{"formula": "(131) V2RuB2 surface", "sg": "No. 65", "xc": "r2SCAN meta-GGA", "work function [eV]": 4.3}